First-principles data

Sc2Pt5Si3 [Cmc21]; r²SCAN; electronic density of states at the Fermi level N(EF) 0.38 per eV per atom
TiO [Cm]; r2SCAN+U; electronic density of states at the Fermi level N(EF) 0.11 per eV per atom